Calculated properties

Q: What does DFT (PBE) give for InGaAlP3 in P3m1 (-3% biaxial strain in the (0001) plane, other dimensions held)?
A: The mean distance to the nearest neighbour is 2.376 Å, the shortest distance from Al to its first shell of neighbours is 2.339 Å and the longest distance from Al to its first shell of neighbours is 2.367 Å.

Q: What does DFT (PBEsol) give for Mg$_{2}$LaTe$_{3}$F in P$\bar{6}$m2 ((0001) plane strained biaxially by +2.4%, remaining dimensions unchanged)?
A: The mean distance to the nearest neighbour is 2.848 Å, the shortest distance from Mg to its first shell of neighbours is 2.981 Å and the longest distance from Mg to its first shell of neighbours is 3.024 Å.

Task: estimate the DFT (PBEsol) result for Na3P in Fm-3m (on the lattice of Na3As).
Answer: mean distance to the nearest neighbour 3.071 Å and mean distance from the P site to its 8 nearest neighbours 3.071 Å

Q: What does DFT (PBE) give for PtPd2NiGe4 in Pm (-4.5% biaxial strain in the (001) plane, other dimensions held)?
A: The mean distance to the nearest neighbour is 2.412 Å, the shortest distance from Pd to its first shell of neighbours is 2.386 Å and the longest distance from Pd to its first shell of neighbours is 2.919 Å.

Task: estimate the DFT (PBE) result for YSc$_{3}$In$_{3}$N$_{7}$ in I4mm (sheared by +1.8% between the [110] and [001] axes).
Answer: mean distance to the nearest neighbour 2.275 Å, shortest distance from In to its first shell of neighbours 2.313 Å and longest distance from In to its first shell of neighbours 2.365 Å

Q: What does DFT (PBEsol) give for Fe2Pt in R32 (on the lattice of Ru2Pt)?
A: The mean distance to the nearest neighbour is 2.672 Å and the mean distance from the Fe site to its 12 nearest neighbours is 2.696 Å.

Task: estimate the DFT (r2SCAN) result for a two-dimensional crystal of CdSn$_{3}$O$_{4}$.
Answer: mean distance to the nearest neighbour 2.164 Å, height between the outermost atoms 2.280 Å, lattice constant a 4.176 Å, lattice constant b 7.240 Å and mean distance from the Cd site to its 4 nearest neighbours 2.197 Å

Task: estimate the DFT (PBEsol) result for NbP in I41md (+1.5% biaxial strain in the (100) plane, other dimensions held).
Answer: mean distance to the nearest neighbour 2.543 Å, shortest distance from Nb to its first shell of neighbours 2.539 Å and longest distance from Nb to its first shell of neighbours 2.547 Å

Q: What does DFT (PBE) give for Hf$_{2}$ZrMoN$_{4}$ in P4mm (in the unit cell of Hf$_{2}$TiMoN$_{4}$)?
A: The mean distance to the nearest neighbour is 2.168 Å and the mean distance from the Zr site to its 6 nearest neighbours is 2.229 Å.

Q: What does DFT (PBEsol) give for ScGaO3 in P63/mmc (+2% biaxial strain in the (0001) plane, other dimensions held)?
A: The mean distance to the nearest neighbour is 1.993 Å, the shortest distance from Ga to its first shell of neighbours is 1.937 Å and the longest distance from Ga to its first shell of neighbours is 1.961 Å.

Task: estimate the DFT (PBEsol) result for CdZn$_{4}$S$_{5}$ in R3m (in the unit cell of CdZn$_{4}$Se$_{5}$).
Answer: mean distance to the nearest neighbour 2.444 Å and mean distance from the S site to its 4 nearest neighbours 2.482 Å

Q: What does DFT (PBEsol) give for Sr$_{2}$TiSnO$_{6}$ in I4/m ((001) plane strained biaxially by +1%, remaining dimensions unchanged)?
A: The mean distance to the nearest neighbour is 2.104 Å, the shortest distance from O to its first shell of neighbours is 1.956 Å and the longest distance from O to its first shell of neighbours is 2.069 Å.

Q: What does DFT (PBE) give for CuInS$_{2}$ in P3m1 (in the unit cell of CuInSe$_{2}$)?
A: The mean distance to the nearest neighbour is 2.475 Å and the mean distance from the S site to its 4 nearest neighbours is 2.578 Å.

Task: estimate the PBE+D3(BJ) result for a sheet of ZnSc2S4.
Answer: mean distance to the nearest neighbour 2.395 Å, height between the outermost atoms 9.337 Å, lattice constant a 3.819 Å and mean distance from the Sc site to its first shell of neighbours 2.530 Å

Q: What does DFT (PBEsol) give for Cd$_{2}$ZnSeTe$_{2}$ in P3m1 ((0001) plane strained biaxially by +1.5%, remaining dimensions unchanged)?
A: The mean distance to the nearest neighbour is 2.662 Å, the shortest distance from Zn to its first shell of neighbours is 2.642 Å and the longest distance from Zn to its first shell of neighbours is 2.697 Å.

Task: estimate the DFT (PBEsol) result for PbTiTa$_{2}$Se$_{8}$ in Cm ((001) plane strained biaxially by +2.4%, remaining dimensions unchanged).
Answer: mean distance to the nearest neighbour 2.476 Å, shortest distance from Se to its first shell of neighbours 2.362 Å and longest distance from Se to its first shell of neighbours 2.688 Å

Q: What does DFT (PBEsol) give for rhombohedral Sb in R-3m (-1.5% biaxial strain in the (0001) plane, other dimensions held)?
A: The mean distance to the nearest neighbour is 2.913 Å, the shortest distance from Sb to its first shell of neighbours is 2.913 Å and the longest distance from Sb to its first shell of neighbours is 3.251 Å.

Task: estimate the DFT (PBE) result for MgB$_{2}$ in P6/mmm (in the unit cell of HoB$_{2}$).
Answer: mean distance to the nearest neighbour 2.154 Å and mean distance from the Mg site to its 12 nearest neighbours 2.696 Å

Q: What does DFT (PBEsol) give for a two-dimensional crystal of MoTe$_{2}$ (ΔL/L$_{0}$ = +1.6% along the in-plane direction orthogonal to a shortest lattice vector, other dimensions clamped)?
A: The mean distance to the nearest neighbour is 2.708 Å, the height between the outermost atoms is 3.590 Å, the shortest distance from Mo to its first shell of neighbours is 2.708 Å and the longest distance from Mo to its first shell of neighbours is 2.717 Å.

Q: What does PBE+D3(BJ) give for Fe$_{4}$S$_{3}$Te in P4mm ((001) plane strained biaxially by +3%, remaining dimensions unchanged) (remark: doubtful)?
A: The mean distance to the nearest neighbour is 2.208 Å, the shortest distance from Te to its first shell of neighbours is 2.481 Å and the longest distance from Te to its first shell of neighbours is 2.481 Å.

Q: What does DFT (PBE) give for TiVGe$_{2}$ in Pmm2 (sheared by +1.5% between the [001] and [010] axes)?
A: The mean distance to the nearest neighbour is 2.643 Å, the shortest distance from Ti to its first shell of neighbours is 2.673 Å and the longest distance from Ti to its first shell of neighbours is 2.946 Å.

Task: estimate the DFT (PBE) result for YbCrMnBi$_{2}$ in P3m1 ((0001) plane strained biaxially by +3%, remaining dimensions unchanged).
Answer: mean distance to the nearest neighbour 2.904 Å, shortest distance from Bi to its first shell of neighbours 2.812 Å and longest distance from Bi to its first shell of neighbours 2.872 Å

Task: estimate the DFT (LDA) result for HfNi$_{12}$Ga$_{3}$ in P4/mmm ((001) plane strained biaxially by +2%, remaining dimensions unchanged).
Answer: mean distance to the nearest neighbour 2.490 Å, shortest distance from Ni to its first shell of neighbours 2.474 Å and longest distance from Ni to its first shell of neighbours 2.599 Å

Q: What does DFT (LDA) give for a two-dimensional crystal of Sb$_{2}$Se$_{2}$Te (biaxial strain ε$_{∥}$ = +1.6%)?
A: The mean distance to the nearest neighbour is 2.892 Å, the height between the outermost atoms is 6.782 Å, the shortest distance from Sb to its first shell of neighbours is 2.792 Å and the longest distance from Sb to its first shell of neighbours is 2.977 Å.